Calculations on dissolved Mo in VN (space group P-6m2) (rich limits set by the pure elements or spontaneous vacancies, ignoring other compounds) with optB86b-vdW on r2SCAN geometries (remark: the same calculation in r2SCAN missed its lab check) yield an activation energy for V-vacancy-mediated diffusion at equilibrium under V-rich conditions, referenced to the most stable site of 7.30 eV and an equilibrium Ea for V-vacancy-assisted diffusion from the ground-state site, N-rich of 4.56 eV. Calculations on Cd solute in divanadium nitride (space group P-31m) (element-rich limits at μi = μi(pure element) or where a vacancy formation energy reaches zero, other compounds neglected) with RPBE on r2SCAN geometries (remark: the same calculation in r2SCAN missed its lab check) yield an activation energy for V-vacancy-mediated diffusion at equilibrium under V-rich conditions, referenced to the most stable site of 4.67 eV and an equilibrium Ea for V-vacancy-assisted diffusion from the ground-state site, N-rich of 3.39 eV.